According to r2SCAN+rVV10, ordered In2Se2.5S0.5 (C2/m) has an elastic tensor component C44 of 23.5 GPa, an elastic tensor component C55 of 21.3 GPa, an elastic tensor component C66 of 24.1 GPa, an elastic tensor component C15 of -3.3 GPa, an elastic tensor component C25 of 0.6 GPa and an elastic tensor component C35 of -3.5 GPa. At the DFT-r2SCAN level, Ba5Bi2O10 (Cc) shows an elastic tensor component C44 of 22.2 GPa, an elastic tensor component C55 of 23.0 GPa, an elastic tensor component C66 of 26.7 GPa, an elastic tensor component C15 of -2.0 GPa, an elastic tensor component C25 of -4.0 GPa and an elastic tensor component C35 of 1.9 GPa. According to DFT-r2SCAN, MnAl3 (I4/mmm) (remark: metallic, and in good metals electrons carry most of the heat) has an electronic thermal conductivity at 300 K from the Wiedemann–Franz law (PBEsol) of 23 W/m-K, a ratio of bulk modulus to shear modulus of 1.10, a longitudinal wave speed c_L of 6.69 km s⁻¹, a transverse elastic wave velocity v_t of 4.29 km s⁻¹, an average acoustic velocity of 4.71 km s⁻¹, a T_D of 577 K and a glass limit of κ_lat of 1.4 W/m-K. According to DFT-r2SCAN, ordered MgZrGa0.5Al0.5 (P-6m2) has a per-atom electron population of the occupied Al(3p) states of 2.9 and a centre of gravity of the occupied Al 3p states with respect to the Fermi energy of -2.21 eV. At the r2SCAN+rVV10 level, CeYBr5 (P21/m) shows a mean atomic volume of 30.0 A^3/atom. At the DFT-r2SCAN level, Mn3InC (Pm-3m) shows an EFG V_zz (Mn) of -10.5 ×10²¹ V/m², an electric field gradient asymmetry η at the manganese nucleus of 0.00, an absolute value of eQV_zz/h at the manganese nucleus of 84.1 MHz, a highest ν_NQR(Mn) of 25.2 MHz, an EFG V_zz (In) of 2.38 ×10²¹ V/m² and an electric field gradient asymmetry η at the indium nucleus of 0.00. At the DFT-r2SCAN level, Ta5Cr4Rh (P4/mmm) shows a per-atom electron population of the occupied Ta(5d) states of 3.9, a centre of gravity of the occupied Ta 5d states with respect to the Fermi energy of -2.43 eV, a per-atom electron population of the occupied Cr(3d) states of 5.2, a centre of gravity of the occupied Cr 3d states with respect to the Fermi energy of -1.57 eV, a per-atom electron population of the occupied Rh(4d) states of 8.2 and a centre of gravity of the occupied Rh 4d states with respect to the Fermi energy of -3.74 eV. According to r2SCAN shifted to the HSE06 gap, CuAlCr4S8 (F-43m) has a coefficient of direct absorption for 589 nm light of 0.00 per μm and an ideal solar cell efficiency for a 0.5 μm thick absorber with direct absorption only of 17.2 %. At the DFT-r2SCAN level, Sr3Au2Sn3 (Cmcm) shows an incompressibility of 50 GPa. At the DFT-r2SCAN level, BaLaMg2Sn2 (P-3m1) shows an unscreened plasma energy of the conduction electrons of 2.68 eV, a lowest unscreened intraband plasma energy over electric-field directions of 1.24 eV, a lowest volume plasmon energy E_p of 11.20 eV, a solar absorptivity of the opaque material of 53 %, a visible light transmittance of a 10 nm film of 28 % and a bandwidth of hyperbolic dispersion of 0.11 eV. According to r2SCAN+rVV10 shifted to the HSE06 gap, C6H12N2S4 (C2/m) has a refractive index for 589 nm light polarised parallel to the b-axis of 1.64, an index of refraction at 589 nm along a principal axis tilted 26° from a of 1.98 and a n at 589 nm along the indicatrix axis 53° from the crystallographic c axis of 2.23. According to r2SCAN+rVV10, Cs3SmEr2Se6 (C2/m) has an energy separation between the two highest valence bands of 0.00 eV. According to DFT-r2SCAN, Sc3HfIn (P21/m) has a largest sphere-integrated spin magnetisation of 0.42 μB. According to DFT-r2SCAN, Mg3AgAu12 (P4/mmm) has an Ag 4d projected DOS at the Fermi level (states/eV per Ag atom) of 0.030 and an Au 5d projected DOS at the Fermi level (states/eV per Au atom) of 0.088. According to r2SCAN shifted to the HSE06 gap, La2CuPtO6 (P21/c) has a refractive index approximately perpendicular to (001) at a wavelength of 589 nm of 2.72, an index of refraction at 589 nm along a principal axis tilted 7° from a of 2.83 and a refractive index for 589 nm light polarised parallel to the b-axis of 2.91. At the DFT-r2SCAN level, EuPS3 (P21/c) shows an average Bader volume per Eu atom of 20.3 Å³, an average Bader volume per P atom of 10.8 Å³ and an average Bader volume per S atom of 28.6 Å³. At the r2SCAN+U level, Na2MnSiO4 (Pc) shows a magnetization M of 0.00 μB per atom. According to DFT-r2SCAN, CrRh4Ir (Cmmm) has an unscreened plasma energy of the conduction electrons of 6.76 eV, a lowest unscreened intraband plasma energy over electric-field directions of 5.95 eV, a lowest volume plasmon energy E_p of 9.32 eV, a plasmonic quality factor −ε_1/ε_2 at 633 nm of 0.56, a solar absorptivity of the opaque material of 24 % and a visible light transmittance of a 10 nm film of 10 %. At the r2SCAN shifted to the HSE06 gap level, ScPuO4 (R-3m) shows an E_onset (direct absorption, α = 1/μm) of 3.17 eV, a computed offset of the absorption onset above the band gap of 0.57 eV, an E_onset (direct absorption, α = 10/μm) of 3.39 eV, a coefficient of direct absorption for 589 nm light of 0.00 per μm and an ideal solar cell efficiency for a 0.5 μm thick absorber with direct absorption only of 2.6 %. According to DFT-r2SCAN, Nb2MoIn (P4/mmm) has a per-atom electron population of the occupied In(5p) states of 2.3 and a centre of gravity of the occupied In 5p states with respect to the Fermi energy of -3.05 eV. At the r2SCAN+rVV10 level, CsZnUS3 (Cmcm) shows a magnetization M of 0.50 μB per atom. According to r2SCAN+U, ZnFeGe2O6 (C2/c) has a separation of the two highest valence bands in the VBM spin channel of 0.16 eV. At the DFT-r2SCAN level, MgCoGa (Pmmm) shows a mean atomic volume of 16.4 A^3/atom. At the r2SCAN+rVV10 level, RbHgPuSe3 (Cmcm) shows an electron effective mass m_e* along the c direction of 2.1 m_e and a conduction-band effective mass along a of 7.0 m_e.